Simulation summary

InxGa1−xSe (x = 0.104) (P63/mmc, No. 194), substitutionally disordered alloy / HSE / calculated band gap with spin-orbit coupling: 1.77 eV / calculated gap bowing: 0.23 eV
Sc5O2 (C2/c), (301) surface, ending in Sc5O2 over Sc5O2 / r²SCAN / work function: 3.10 eV
Y2Si2O7 (P21/m, No. 11), Mg_Y / r²SCAN with HSE06 band edges (remark: further charges may be stable) / transition level above valence band (0/-1): 1.84 eV / transition level below conduction band (0/-1): 5.23 eV
(10-10) 8H-SiC surface, outermost layer SiC (out of Si3C3), subsurface Si2C2 (out of Si3C3) and Si2C2, from the bulk band edges / r²SCAN / ionization energy: 5.97 eV; vs lab value: SiC (phase not stated): ionisation energy = 6.5 eV (approximate value)